DFT results

When the reaction Mo(NMe2)4 → C8H23MoN4* + H* (by C-H scission; Mo(NMe2)4 = tetrakis(dimethylamido)molybdenum) on disordered RuO2/Ru(0001) with 3.8 OH nm⁻², a stand-in for ruthenium's native oxide (surface cell area 1.57 nm²) is calculated with r²SCAN+rVV10 (remark: one patch of a glass that a learned potential made), the Bader partial charge on the reacting Ru atom in the transition-state structure is 1.20 e, the Bader partial charge on the reacting C atom in the transition-state structure is 0.63 e and the Bader partial charge on the reacting H atom in the transition-state structure is -0.09 e.
We ran r²SCAN+rVV10 on the reaction MeSO3H → CH3O3S* + H* (by C-H scission; MeSO3H = methanesulfonic acid) on clean Ru(0001) surface (surface cell area 1.01 nm²) and found that its Bader partial charge on the reacting Ru atom in the transition-state structure is -0.02 e, its Bader partial charge on the reacting C atom in the transition-state structure is -0.28 e and its Bader partial charge on the reacting H atom in the transition-state structure is 0.06 e.
When the reaction RuEt(CO)2* + H2 → RuH(CO)2* + C2H6 on amorphous Al2O3 with 7.2 OH per nm², carrying the product of O-H* + RuCpEt(CO)2 → O-RuEt(CO)2* + CpH (surface cell area 1.11 nm²) is calculated with r²SCAN+rVV10 (remark: one patch of a glass that a learned potential made; the precursor's own reaction is doubtful; the slab has a lower form), the Bader partial charge on the reacting Ru atom in the transition-state structure is 1.05 e and the Bader partial charge on the reacting C atom in the transition-state structure is -0.18 e.
We ran r²SCAN+rVV10 on the reaction Ru(C5H5)* + H2 → RuH* + CpH on amorphous TiO2 with 4.1 OH per nm², carrying the product of O-H* + RuCp2 → O-Ru(C5H5)* + CpH (1.46 nm² cell) (remark: one patch of a glass that a learned potential made; the reference surface relaxed to a lower form) and found that its Bader partial charge on the reacting Ru atom in the transition-state structure is 0.90 e.